DFT results

With PBEsol, we obtain for TiPdSi2 [Pmc21] (under biaxial strain of +0.5% in the (100) plane) a longest Pd–X distance (X = first-shell neighbor) of 2.800 Å and an out-of-plane strain ε⊥ for the (100) orientation of -0.620 %.
Calculations on ordered LuGa0.5Al0.5O3 [R3] with HSE06 yield a calculated direct gap Eg,dir of 6.140 eV.
Calculations on ordered Ga0.5Al0.5Sb0.25As0.75 [Cm] with HSE06@PBE yield a calculated direct gap Eg,dir of 1.201 eV.
Calculations on Rh3Pb2S2 [R-3m] (+2% biaxial strain in the (0001) plane, other dimensions held) with LDA yield a density of states within about 0.2 eV of the Fermi energy of 0.563 states/eV per atom, an E_strain of 12.23 meV per atom and an average in-plane stress (tensile positive) of 4.735 GPa.
With rev-vdW-DF2, we obtain for 1T-MnTe2 [P-3m1] a density of 6.840 g/cm3, a ⟨dNN⟩ of 2.672 Å, a lattice parameter along the a axis of 3.799 Å, a lattice constant c of 6.024 Å and a closest interatomic contact involving manganese of 2.672 Å. Experimentally, MnTe2 (Pa-3) has a density of 6.15 g/cm³ (from lattice constant).
Calculations on InB2N3 [Cm] (+1.5% shear strain between [100] and [010]) with PET-OMAD-S (machine-learned potential) yield an E_strain of 1.156 meV per atom and a shear stress component of 2.280 GPa.
With PBEsol, we obtain for YAlN2 [C2/m] a Debye temperature ΘD from the average sound velocity of 515.7 K.
With PBE, we obtain for VMoN2 [P3m1] (ordered P3m1 structure with 19% unlike-atom pairs) a density of states within about 0.4 eV of the Fermi energy of 0.388 states/eV per atom and a total energy with respect to the P3m1 configuration with 12% unlike-atom pairs of -8.439 meV per atom.
With SevenNet-0 (machine-learned potential), we obtain for AgAlOSe [R3m] (remark: without LO-TO splitting) a maximum zone-center phonon frequency (no LO-TO splitting) of 555 cm^-1.
With PBEsol, we obtain for HfTaNi6 [P-6m2] (under biaxial strain of -1% in the (11-20) plane) a density of states within about 0.2 eV of the Fermi energy of 0.465 states/eV per atom, an E_strain of 3.242 meV per atom and an average in-plane stress (tensile positive) of -4.144 GPa.
With PBE, we obtain for Sr2TiSnO6 [I4/m] ((001) in-plane biaxial strain of +2.4%, no out-of-plane cell relaxation) an electron effective mass m* of 0.56 m_e.
With PBE, we obtain for La3Mn3Sb4 [Fdd2] an atomic volume of 25.5 Å^3/atom.
Calculations on CuAlTe2 [I-42d] with vdW-DF-C09 yield an atomic volume of 27.8 Å^3/atom.
With HSE06, we obtain for Mg2Cd4S3Se3 [P3m1] (using the Mg2Zn4S3Se3 cell parameters) a calculated direct gap Eg,dir of 2.352 eV.
Calculations on LiAuI4 [P21/c] (+0.5% biaxial strain in the (001) plane) with PBE+D3(BJ) yield a calculated direct gap Eg,dir of 0.591 eV.
With LDA, we obtain for RbPbBr3 [Pm-3m] (using the RbCdBr3 cell parameters) a hole effective mass mh* harmonically averaged over directions of 0.030 m_e.